Calculated properties

crystal	space group	case	functional	remark	result
Zr₅Si₂C₃	No. 166	on the lattice of Zr5Ga2C3	optB86b-vdW	doubtful	electronic density of states near the Fermi level (within about 0.2 eV) 0.310 states/eV per atom
Ti₂V₃Rh	No. 166	-	r²SCAN+D3(BJ)-ATM	-	formation energy -0.3 eV atom⁻¹
MoSeTe	No. 12	-	DFT (LDA)	-	electronic density of states near the Fermi level (within about 0.2 eV) 0.441 states/eV per atom
La₃Pd₄Cu₄	No. 71	+1.5% uniaxial strain along [100]	SevenNet-0 (machine-learned potential)	-	atomic volume 20 Å³ per atom